| Formula | System | Functional | Remark | Bond length d(Cl-B) [angstrom] | Height z (z = 0 at the top heavy atom of the adsorbate-free surface) [angstrom] |
|---|---|---|---|---|---|
| a-Si$_3$N$_4$ surface at coverages of 4.3 nm⁻² for NH$_2$ and 4.3 nm⁻² for NH | Cl atom (bonded to B; one of 3 alike) of intact adsorbed BCl3, coverage 0.86 per nm² | r2SCAN+rVV10 | one small patch, and a learned potential made the glass; the surface is metastable, as it has a lower form | 1.88 | 1.0 |